Calculated properties

Compound	Symmetry	Method	Result
NaGa(SeO3)2	Pnma	hybrid DFT (HSE06)	theoretical smallest direct gap 5.05 eV; theoretical Eg (with SOC) 5.04 eV
BaZnSi3O8	P-1	r2SCAN shifted to the HSE06 gap	refractive index for 589 nm light polarised at an angle of 39° to the a-axis 1.59; n (λ = 589 nm, E at 53° to c) 1.61; 589 nm refractive index along an indicatrix axis inclined at 15° to b 1.61
Rb2RuCl5	P4/mmm	hybrid DFT (HSE06)	theoretical electronic band gap 1.34 eV
CaMg2Zn6	P6/mmm	DFT (r2SCAN)	DOS at the Fermi level 0.33 per eV per atom